First-principles data

* TiPt2Al5 [I4/mmm]: EAM (force field) (remark: doubtful: it relaxed to a cell whose proportions differ from the given one's by over 8%) lowest zone-center optical phonon frequency (negative if imaginary) 84.42 cm^-1
* BaCd2P2 [P-3m1], -1.5% biaxial strain in the (11-20) plane: DFT (PBEsol) lowest zone-center optical phonon frequency (negative if imaginary) 69.04 cm^-1
* Zr$_7$Mo [P4/mmm]: PET-OMAD-S (machine-learned potential) lowest zone-center optical phonon frequency (negative if imaginary) 63.47 cm^-1
* C12H12S4 [P21/c], at 2 GPa: SevenNet-0+D3(BJ) (machine-learned potential) lowest zone-center optical phonon frequency (negative if imaginary) 15.44 cm^-1
* Y$_3$IrO [R$\bar{3}$c]: SevenNet-0 (machine-learned potential) lowest zone-center optical phonon frequency (negative if imaginary) -38.92 cm^-1
* In$_2$BiSe [P4/mmm]: GAM lowest zone-center optical phonon frequency (negative if imaginary) -64.98 cm^-1
* K$_2$AgCoCl$_6$ [P$\bar{3}$m1]: DFT (r2SCAN) lowest zone-center optical phonon frequency (negative if imaginary) 26.94 cm^-1
* PbFCl-type BaFCl: PET-OMat-S (machine-learned potential) lowest zone-center optical phonon frequency (negative if imaginary) 76.98 cm^-1